Simulation summary

Compound; Symmetry; Functional; Worst-axis resistivity scaling figure of merit ρ_0 × λ [×10⁻¹⁶ Ω m²]
ScRuZn; I4mm, #107; r²SCAN; 24.7
Sr4Pd; I4/mmm, #139; r2SCAN+rVV10; 41.8
YAu2Ga; R-3m, #166; r²SCAN; 14.6
La4Zn5Ge6; Cmc21; r²SCAN; 232
La3Ag2Ga9; Immm, #71; r²SCAN; 28.7
ScHf2Zr; R3m, #160; r²SCAN; 17.5
TiTaMnRu; P4mm; r²SCAN; 27.4
Ir2AgB2; I4/mmm, #139; r²SCAN; 117